At the r²SCAN level, YPd (Pnma) shows an Y-4d N(EF) per eV per Y atom of 0.87 and a Pd-4d N(EF) per eV per Pd atom of 0.10. At the r²SCAN level, YSiS3 (P2_1/c) shows a distance to the convex hull of 32 meV per atom, a cohesion energy of 5.05 eV/atom and a crystallographic density Dx of 3.31 g/cm³. At the r²SCAN level, ScTaFe2 (Fm-3m) (remark: metallic, and in good metals electrons carry most of the heat) shows a bulk modulus divided by modulus of rigidity of 1.41, a speed of longitudinal sound waves of 4.82 km s⁻¹, a transverse elastic wave velocity vt of 2.91 km s⁻¹, an average sound velocity of 3.22 km s⁻¹, a θ_Debye of 394 K and a minimum phonon thermal conductivity of 1.0 W/m-K. According to r2SCAN+rVV10, Cs2KTaPo4 (I-42m) has a minimum tantalum–polonium bond distance d_min of 2.71 Å, a minimum potassium–polonium bond distance d_min of 3.49 Å and a minimum cesium–polonium bond distance d_min of 3.78 Å. At the r2SCAN+rVV10 shifted to the HSE06 gap level, KLiGeCl4 (P2_1/m) shows a direct optical absorption onset E_onset at 1 μm⁻¹ of 4.21 eV, a calculated energy difference ΔE (absorption onset minus band gap) of 0.00 eV, a direct optical absorption onset E_onset at 10 μm⁻¹ of 4.30 eV, a direct absorption coefficient at 589 nm of 0.00 per μm and an ideal solar conversion efficiency of a 0.5 micron thick PV cell without phonon-assisted absorption of 0.0 %. According to r²SCAN, YCu8Zn4 (I4/mmm) has a 4d orbital population per Y atom (occupied states) of 2.4, a DOS-weighted average of E − EF over occupied Y 4d states of -2.61 eV, a 3d orbital population per Cu atom (occupied states) of 9.8, a DOS-weighted average of E − EF over occupied Cu 3d states of -3.13 eV, a 3d orbital population per Zn atom (occupied states) of 10 and a DOS-weighted average of E − EF over occupied Zn 3d states of -7.72 eV. According to r2SCAN+rVV10, La2YMgN (P4/mmm) has a real dielectric function ε1(633 nm) of -1.9 and an imaginary dielectric function ε2(633 nm) of 18. According to r²SCAN, SrCaPd4Sn2 (P-6m2) has a DOS at the Fermi level (SOC included) of 0.50 per eV per atom.